r²SCAN gives the (110) surface of AlNiRh₂ [Fm3̄m, #225] (thickness t = 4.2 Å) an average nearest-neighbor distance of 2.488 Å, a slab thickness between the outermost nuclei of 2.173 Å and a minimum interatomic distance of 2.478 Å.
HSE gives a neutral vacant carbon site (VC) (next to 1 Nb and 5 Ta) in C₅NbTa₃Ti [Cm, #8] (calculated in a cell of 30 atoms) a density of states N(E) averaged over approximately EF ± 0.4 eV of 0.245 states/eV per atom.
r²SCAN gives CaSe₈Y₆ [Fm3̄m, #225] (remark: doubtful) a density of states N(E) averaged over approximately EF ± 0.4 eV of 0.402 states/eV per atom.
r²SCAN predicts that the (100) surface of Ni8Cu3 [C2/m] (3.8 Å film) has a magnetic moment of 0.6 μ_B/atom.
r²SCAN gives a (100)-oriented film of MoNb₂TaW₂ (with a thickness of about 10 Å, orientation given in the ordered crystal's own axes) a density of states N(E) averaged over approximately EF ± 0.2 eV of 1.182 states/eV per atom.
GGA-PBEsol gives BaScAuTe3 [Cmcm] a formation energy per atom of -1.1 eV/atom.
r²SCAN gives the (100) surface of Sr2In3Bi2 [C2/m] (11.2 Å film) an E_surf of 0.4 J m⁻².
optB88-vdW gives Cd₃Se₃TeZn [Cm, #8] a directionally averaged hole effective mass (harmonic mean) of 0.155 m₀.
rMS-RPBEl gives the (100) surface of GaI₂ (gallium diiodide) [C2, #5] (thickness t = 20.6 Å) a VBM depth below vacuum of 6.5 eV.
r²SCAN gives the (100) surface of NiPtRhW [I4̄m2, #119] (thickness t = 9.5 Å) a work function Φ of 5.1 eV.
r2SCAN+D3(BJ) predicts that a nanosheet of HfS₆SnTi [Cm, #8] (3 ML) (remark: doubtful) has a VBM depth below vacuum of 6.8 eV.
HSE gives the (010) surface of Sc3NO3 [P21/m] (4.7 Å film) an electron affinity of 2.3 eV.
GGA-PBEsol gives neutral gallium on the tin site (GaSn) in Cu₂GaLaSn [P4/nmm, #129] (30 atoms per supercell, pure elements as reference) a formation energy of 0.1 eV.
rVV10 gives Cu substituting for Co in MnCo2Al [Fm-3m] (1 in 16) a density of states N(E) averaged over approximately EF ± 0.4 eV of 0.552 states/eV per atom, a near-EF spin polarization of 56.44 %, a total magnetic moment per cell of 33.97 μB and a largest atomic spin magnetic moment of 2.654 μB.
HSE gives AuKS₃ [C2/c, #15] a theoretical electronic band gap of 2.7 eV.
HISS+SOC predicts that PtNb2S4Se2 [C2/m] has a density of states N(E) averaged over approximately EF ± 0.4 eV of 0.099 states/eV per atom.
HISS gives the (100) surface of Ta₅Ti [P2₁/m, #11] (thickness t = 10.7 Å) a density of states N(E) averaged over approximately EF ± 0.2 eV of 0.972 states/eV per atom.
DFT-LDA predicts that the (0001) surface of hexagonal chromium disilicide (thickness t = 8.4 Å) has a work function Φ of 4.5 eV. Measurements on CrSi2 (P6222) find a work function of 3.9 eV (approximate mid-value of reported values).
r²SCAN predicts that Ta substituting for La in LaAu5 [P6/mmm] (1 in 6) has an energy of substitution of 4.5 eV.
HSE predicts that Ca₂Cl₁₁Ge₂INa₄ [P1, #1] (close dopant pair) has an a of 10.30 Å, a unit-cell parameter b of 10.28 Å, a unit-cell parameter c of 10.33 Å and a closest separation of the I atom pair of 4.031 Å.
r²SCAN predicts that a neutral vacant germanium site (VGe) (site 5 of 5) in Ge₄Si₃ [I4̄m2, #119] (calculated in a cell of 70 atoms) has an avg. 1NN radial relaxation around the defect (+ outward, − inward) of -0.343 Å and a largest atomic shift in the host crystal of 0.410 Å.
GGA-PBEsol predicts that the (101) surface of Ba3Y2O6 [I4/mmm] (4.3 Å film) has an electron affinity of 1.4 eV.
GGA-PBEsol predicts that As₃In₅P₂ [C2, #5] has an average volume per atom of 27 Å3/atom.
DFT-LDA gives neutral platinum on the magnesium site (PtMg) in Mg₂Pt₃Si [R3̄m, #166] (calculated in a cell of 24 atoms) a density of states N(E) averaged over approximately EF ± 0.4 eV of 0.280 states/eV per atom.
SCAN predicts that a neutral vacant potassium site (VK) in I₅K₂Li₃ [C2/m, #12] (30 atoms per supercell, pure elements as reference) (remark: doubtful: it includes the strain energy of another functional's geometry) has a formation energy of 4.5 eV.
r2SCAN+rVV10 gives a neutral Rh vacancy in FeRhNi2 [I4/mmm] (36-atom cell, from the pure elements) (remark: doubtful: it includes the strain energy of another functional's geometry) a formation energy of 2.1 eV.
r2SCAN+D3(BJ)-ATM gives neutral tellurium on the bismuth site (TeBi) in Bi₂MgTe₄ [R3̄m, #166] (28 atoms per supercell, pure elements as reference) (remark: doubtful: it includes the strain energy of another functional's geometry) a formation energy of 1.6 eV.
GGA-PBEsol predicts that CoCu₂RuTi₄ [P4mm, #99] has an a of 3.056 Å, a unit-cell parameter c of 11.74 Å, a ρ of 7.249 g/cm^3, an average nearest-neighbor distance of 2.536 Å and a minimum interatomic distance of 2.500 Å.
r²SCAN gives Ba₃NiO₉Ru₂ [P3̄m1, #164] (remark: not the ground state) a density of states N(E) averaged over approximately EF ± 0.4 eV of 0.077 states/eV per atom, a near-EF spin polarization of 19.89 % and a largest atomic spin magnetic moment of 1.984 μB.
GGA-PBEsol gives Ta substituting for V in VMoN2 [P-6m2] (1 in 9) a density of states N(E) averaged over approximately EF ± 0.4 eV of 0.446 states/eV per atom.
GGA-PBEsol predicts that Co substituting for Mn in CrMn2Si [Fm-3m] (1 in 16) has an energy of substitution of 0.0 eV.
r2SCAN+D3(BJ)-ATM predicts that carbon on the nitrogen site (CN) (site 2 of 2) in As₃Ga₇N₂P₂ [P1, #1] (substitution level 1/4) (remark: doubtful) has an energy of substitution of 1.8 eV.